DFT results

[r²SCAN] Sc2WAl3 (P6_3/mmc, hexagonal): density of states at the Fermi level = 0.48 per eV per atom
[r²SCAN] Sc3AgAl2 (P4/mmm, tetragonal): unscreened Drude plasma frequency ħω_p = 3.34 eV, minimum principal-axis bare plasma energy ħω_p,min = 3.29 eV, lowest volume plasmon energy Ep = 13.24 eV, negative of the ratio of the real to the imaginary part of the permittivity at 633 nm = 0.07, solar absorptance of an opaque sample = 43 %, luminous transmittance T_lum for a 10 nm thin film = 23 %